{"formula": "monoclinic LaO₅RuSi", "sg": "P2₁", "xc": "r²SCAN", "magnetization M [μB per atom]": 0.00}
{"formula": "rhombohedral Co₉Si", "sg": "R-3m", "xc": "r²SCAN", "magnetization M [μB per atom]": 1.63}
{"formula": "Mo19O48", "sg": "P2", "xc": "r2SCAN+U", "calculated Eg^dir [eV]": 0.93}
{"formula": "monoclinic Co₃Si₅(10-1) surface", "sg": "C2/m", "case": "no spin", "xc": "r²SCAN", "surface energy per unit area [J m⁻²]": 1.67}
{"formula": "IrTaO5", "sg": "P4/nmm", "xc": "r2SCAN+rVV10", "volumetric mass density [g/cm^3]": 8.30, "decomposition energy ΔEd (compound minus competing phases) [meV/atom]": 247, "E_coh [eV per atom]": 6.06, "DOS at the Fermi level [per eV per atom]": 0.32}
{"formula": "trigonal AuF₆GaSi", "sg": "P3", "xc": "r²SCAN", "formation energy from the elements [eV per atom]": -2.69}
{"formula": "monoclinic Fe₆Ni₅O₁₆Ti", "sg": "P2/m", "xc": "r2SCAN+U", "formation energy from the elements [eV per atom]": -1.73}
{"formula": "monoclinic Mo₃N₆W", "sg": "C2/m", "xc": "r²SCAN", "volume per atom [Å³ per atom]": 10.8}
{"formula": "monoclinic O₂Sc₂Sr", "sg": "P2₁", "xc": "r²SCAN", "remark": "the magnetic order is undecided", "magnetization M [μB per atom]": 0.02}
{"formula": "MnIr3", "sg": "R-3m", "case": "(0001) surface", "xc": "r²SCAN", "surface energy per unit area [J m⁻²]": 2.21}
{"formula": "L11 CuPt", "xc": "r²SCAN", "formation energy from the elements [eV per atom]": -0.18}
{"formula": "rhombohedral BiLiPo₂", "sg": "R-3m", "xc": "r2SCAN+rVV10", "K0 [GPa]": 33}
{"formula": "orthorhombic AgP₃Ru₂", "sg": "Pmn2₁", "xc": "r2SCAN+rVV10", "volume per atom [Å³ per atom]": 15.4}
{"formula": "Ga2CrTe4", "sg": "P-3m1", "xc": "r2SCAN+rVV10", "formation energy from the elements [eV per atom]": -0.38}
{"formula": "monoclinic AlInO", "sg": "P2₁/c", "xc": "r²SCAN", "formation energy from the elements [eV per atom]": -1.76}
{"formula": "BaAgCuSiSe4", "sg": "I-4", "xc": "r2SCAN+rVV10", "volumetric mass density [g/cm^3]": 5.52, "decomposition energy ΔEd (compound minus competing phases) [meV/atom]": 23, "E_coh [eV per atom]": 4.04}
{"formula": "cubic C₄MnTi₃", "sg": "Pm-3m", "xc": "r²SCAN", "formation energy from the elements [eV per atom]": -0.64}
{"formula": "hexagonal RuS₃Ti", "sg": "P6₃22", "xc": "r2SCAN+rVV10", "calculated bandgap [eV]": 0.00}
{"formula": "monoclinic Ni₃O₆Sc₂", "sg": "C2/m", "xc": "r2SCAN+U", "highest magnetic moment on any atom [μ_B]": 1.68, "volume magnetization μ0M [T]": 0.00, "energetic preference for ferromagnetism over the lowest-lying alternative ordering [meV per magnetic atom]": -1.9}
{"formula": "monoclinic As₄Ca₄Hf", "sg": "Cm", "xc": "r²SCAN", "formation energy from the elements [eV per atom]": -1.32}
{"formula": "monoclinic FeLiO₅Rh₂", "sg": "P2₁/m", "xc": "r2SCAN+U", "formation energy from the elements [eV per atom]": -1.27}
{"formula": "tetragonal ClO₃ScSr₂", "sg": "P-42₁m", "xc": "HSE", "calculated bandgap [eV]": 5.57}
{"formula": "monoclinic AsLa₅Ni₂", "sg": "P2₁/m", "case": "no spin", "xc": "r²SCAN", "volume per atom [Å³ per atom]": 26.9}
{"formula": "BiCo2GaO5", "sg": "Aem2", "xc": "r2SCAN+U+rVV10", "formation energy from the elements [eV per atom]": -1.40}